Calculations on tetragonal Cs2MoOF5 (I4mm) with r2SCAN+D3(BJ) yield a net magnetic moment μ of 0.11 μB/atom.